Simulation summary

an orthorhombic YSi(010)/tetragonal GeO2(100) junction was studied in r2SCAN+rVV10 (remark: this method failed a lab check: work of separation), where its work of separation per unit area equals 2.54 J m-2.